When a substitutional Hg impurity at the Ag site (next to 4 Ag and 8 Pd) in Pd4Ag3Cu [C2/m] (1 out of 12) is calculated with TM, the near-Fermi-level density of states (DOS, window half-width ≈ 0.4 eV) is 0.610 states/eV per atom.